First-principles data

NiSi (MnP-type), (111) twin boundary, P on Si site, substitutional at the most open Si site, one solute per 1.14 nm² / r²SCAN (remark: not checked against measurements) / segregation energy relative to a substitutional site in bulk NiSi (negative = favorable segregation): -0.17 eV
GaAs(110) passivated with one OH group on every outermost Ga and one H atom on every outermost As, band of the bend of OH bonded to Ga (4 modes per cell) at the reacting site before the step O-H* + SiMe3(NMe2) → O-SiMe3* + HNMe2, cell area 1.4 nm² / GGA-PBEsol / intensity-weighted band centre (harmonic): 841 1/cm
Al(C₂H₅)₂F on Al-terminated D0₂₃-ZrAl₃(110) / RPBE//rev-vdW-DF2 (remark: the same calculation in rev-vdW-DF2 missed its lab check; some starts fell apart, so it may be short-lived) / adsorption energy (negative values indicate binding): -0.71 eV / E_f (vs. Al(s), CH₄(g), HF(g), H₂(g)): 1.22 eV
wurtzite AlN [P63mc], S on N's site next to a vacancy of Al, net spin 2 μB at charge 0 and 1 μB at charge -1, in a metastable form at charge -1 / DD-r²SCAN (remark: such barriers missed their lab check, and real ones can be far lower) / Marcus activation energy for hole capture by the defect in charge state -1: 0.95 eV
SiH2(NHtBu)2 adsorbed on bare MgO(100), coverage 0.71 per nm², intact / r²SCAN+rVV10 / surface distortion energy: 0.55 eV / energy cost of distorting the adsorbate from its free geometry to its adsorbed geometry: 2.22 eV / adsorbate-slab interaction energy, excluding deformation energies: -4.50 eV / nonlocal dispersion contribution to the adsorption energy: -0.67 eV
monoclinic ZrO₂ [P2₁/c, #14], C_O-Y_Zr associate, charge +3, at a 3-fold site of O, C1 symmetry, local vibrational mode: the 3rd highest of 3 / RPBE at r²SCAN's lattice (remark: its lab check passed, but had no case like this) / harmonic wavenumber ν̃: 838 1/cm
Mo((CH3)3CN)2Cl2 adsorbed on Mo(110) precovered with 3.4 C2H5 per nm², surface cell area 1.75 nm² / RPBE//rev-vdW-DF2 (remark: the same calculation in rev-vdW-DF2 missed its lab check on clean surfaces; it may split as it lands) / adsorption energy (negative values indicate binding): -0.08 eV
bare Si(100)-p(2×2) surface with asymmetric dimers, one impact of a neutral 25 eV F atom, 0° off-normal, 0 K slab, initial line of flight 1.79 Å from Si in the top layer and 0.84 Å from Si at z = 1.4 Å, depth z positive into the slab from the outermost host atom / r²SCAN molecular dynamics (remark: one trajectory, not a mean) / projectile depth in the 0.6 fs snapshot: -2.81 Å / projectile depth in the 4.4 fs snapshot: -2.18 Å / projectile depth in the 8.2 fs snapshot: -1.55 Å / projectile depth in the 12 fs snapshot: -0.92 Å / projectile depth in the 15.7 fs snapshot: -0.29 Å / projectile depth in the 19.5 fs snapshot: 0.34 Å